r2SCAN meta-GGA predicts that the Ti-Cu compound Ti3Cu5 (#69) has a ħω_p of 3.44 eV, a r.m.s. Fermi speed of 2.89 ×10⁵ m/s, an interconnect figure of merit ρλ of 13.7 ×10⁻¹⁶ Ω m², a ħω_p,min of 2.81 eV, a maximum Drude plasma frequency of 3.78 eV and a best-axis ρλ of 12.1 ×10⁻¹⁶ Ω m².
r2SCAN meta-GGA gives the Y-Zn compound Y6Zn23 (#225) a ħω_p of 3.30 eV, a r.m.s. Fermi speed of 4.83 ×10⁵ m/s and an interconnect figure of merit ρλ of 23.4 ×10⁻¹⁶ Ω m².
r2SCAN meta-GGA gives the V-Cr-Mn-Ir compound VCrMnIr (#216) a ħω_p of 3.32 eV, a r.m.s. Fermi speed of 3.01 ×10⁵ m/s, an interconnect figure of merit ρλ of 15.1 ×10⁻¹⁶ Ω m² and a transport spin polarization of 71 %.
r2SCAN meta-GGA gives the Ca-Pd-Al compound CaPd4Al6 (#187) a ħω_p of 5.19 eV, a r.m.s. Fermi speed of 7.51 ×10⁵ m/s, an interconnect figure of merit ρλ of 14.7 ×10⁻¹⁶ Ω m², a ħω_p,min of 4.03 eV, a maximum Drude plasma frequency of 6.96 eV and a best-axis ρλ of 9.01 ×10⁻¹⁶ Ω m².
r2SCAN meta-GGA gives the Mn-Pd-Au compound MnPd6Au2 (#2) a ħω_p of 4.11 eV, a r.m.s. Fermi speed of 3.94 ×10⁵ m/s, an interconnect figure of merit ρλ of 14.0 ×10⁻¹⁶ Ω m², a ħω_p,min of 3.53 eV, a maximum Drude plasma frequency of 4.51 eV and a best-axis ρλ of 12.5 ×10⁻¹⁶ Ω m².
r2SCAN meta-GGA predicts that the nickel phosphide NiP4 (#14) has a ħω_p of 4.06 eV, a r.m.s. Fermi speed of 4.55 ×10⁵ m/s, an interconnect figure of merit ρλ of 14.5 ×10⁻¹⁶ Ω m², a ħω_p,min of 3.12 eV, a maximum Drude plasma frequency of 4.66 eV and a best-axis ρλ of 11.4 ×10⁻¹⁶ Ω m².
r2SCAN meta-GGA predicts that the calcium palladium gold arsenide Ca2Pd3AuAs4 (#115) has a ħω_p of 3.89 eV, a r.m.s. Fermi speed of 6.41 ×10⁵ m/s, an interconnect figure of merit ρλ of 21.6 ×10⁻¹⁶ Ω m², a ħω_p,min of 2.89 eV, a maximum Drude plasma frequency of 4.31 eV and a best-axis ρλ of 17.6 ×10⁻¹⁶ Ω m².
r2SCAN meta-GGA predicts that the Cu-Au compound Cu2Au7 (#189) has a ħω_p of 7.13 eV, a r.m.s. Fermi speed of 10.7 ×10⁵ m/s, an interconnect figure of merit ρλ of 10.9 ×10⁻¹⁶ Ω m², a ħω_p,min of 6.70 eV, a maximum Drude plasma frequency of 7.91 eV and a best-axis ρλ of 8.47 ×10⁻¹⁶ Ω m².
r²SCAN+rVV10 predicts that the Sr-Ca-Ni compound SrCa2Ni (#63) has a ħω_p of 2.38 eV, a r.m.s. Fermi speed of 3.62 ×10⁵ m/s, an interconnect figure of merit ρλ of 33.4 ×10⁻¹⁶ Ω m², a ħω_p,min of 2.01 eV, a maximum Drude plasma frequency of 2.78 eV and a best-axis ρλ of 24.8 ×10⁻¹⁶ Ω m².
r2SCAN meta-GGA gives the magnesium aluminum sulfide Mg16Al12S (#160) a ħω_p of 3.04 eV, a r.m.s. Fermi speed of 4.52 ×10⁵ m/s, an interconnect figure of merit ρλ of 26.4 ×10⁻¹⁶ Ω m², a ħω_p,min of 2.75 eV, a maximum Drude plasma frequency of 3.18 eV and a best-axis ρλ of 24.7 ×10⁻¹⁶ Ω m².
r2SCAN meta-GGA gives the Ba-Cu-Ga compound Ba4Cu3Ga (#25) a ħω_p of 2.55 eV, a r.m.s. Fermi speed of 3.06 ×10⁵ m/s, an interconnect figure of merit ρλ of 25.1 ×10⁻¹⁶ Ω m², a ħω_p,min of 1.83 eV, a maximum Drude plasma frequency of 3.01 eV and a best-axis ρλ of 19.2 ×10⁻¹⁶ Ω m².
r2SCAN meta-GGA predicts that the Ca-Mg-Cu compound Ca2Mg3Cu4 (#12) has a ħω_p of 5.05 eV, a r.m.s. Fermi speed of 7.19 ×10⁵ m/s, an interconnect figure of merit ρλ of 14.7 ×10⁻¹⁶ Ω m², a ħω_p,min of 4.28 eV, a maximum Drude plasma frequency of 5.95 eV and a best-axis ρλ of 11.2 ×10⁻¹⁶ Ω m².
r2SCAN meta-GGA predicts that Zr2V2Ru (I4/mmm) has a ħω_p of 1.88 eV, a r.m.s. Fermi speed of 1.94 ×10⁵ m/s, an interconnect figure of merit ρλ of 30.5 ×10⁻¹⁶ Ω m², a ħω_p,min of 1.82 eV, a maximum Drude plasma frequency of 1.90 eV and a best-axis ρλ of 29.3 ×10⁻¹⁶ Ω m².
r2SCAN meta-GGA predicts that the Ga-Al compound Ga2Al (#12) has a ħω_p of 10.42 eV, a r.m.s. Fermi speed of 14.9 ×10⁵ m/s, an interconnect figure of merit ρλ of 7.15 ×10⁻¹⁶ Ω m², a ħω_p,min of 10.28 eV, a maximum Drude plasma frequency of 10.59 eV and a best-axis ρλ of 6.99 ×10⁻¹⁶ Ω m².
r2SCAN meta-GGA gives the Ca-Sn compound Ca5Sn4 (#12) a ħω_p of 1.68 eV, a r.m.s. Fermi speed of 3.25 ×10⁵ m/s, an interconnect figure of merit ρλ of 66.3 ×10⁻¹⁶ Ω m², a ħω_p,min of 0.96 eV, a maximum Drude plasma frequency of 2.16 eV and a best-axis ρλ of 44.4 ×10⁻¹⁶ Ω m².
r²SCAN+U gives MnAg3I2F6 (#12) a ħω_p of 1.51 eV, a r.m.s. Fermi speed of 2.09 ×10⁵ m/s, an interconnect figure of merit ρλ of 50.6 ×10⁻¹⁶ Ω m², a ħω_p,min of 0.90 eV, a maximum Drude plasma frequency of 1.93 eV and a best-axis ρλ of 33.5 ×10⁻¹⁶ Ω m².